First-principles data

| formula | space group | system | functional | result |
|---|---|---|---|---|
| Al2InGa2N5 | R3m | (0001) in-plane biaxial strain of -2% | DFT (LDA) | strain energy 14.97 meV/atom; half-trace of the in-plane stress tensor (compression negative) -13.11 GPa |
| ordered Sc0.5In0.5N | R-3m | -2.25% strain along [0001], no Poisson relaxation | SevenNet-0 (machine-learned potential) | strain energy 5.747 meV/atom; σ (uniaxial, tension positive) -6.781 GPa |
| MgO | Fm-3m | +2.4% biaxial strain in the (001) plane | PET-OMAD-S+D3(BJ) (machine-learned potential) | strain energy 10.95 meV/atom; half-trace of the in-plane stress tensor (compression negative) 7.577 GPa |
| thenardite (Na2SO4) | Fddd | +4.5% biaxial strain in the (001) plane, other dimensions held | PET-OMAD-S (machine-learned potential) | strain energy 12.66 meV/atom; half-trace of the in-plane stress tensor (compression negative) 3.008 GPa |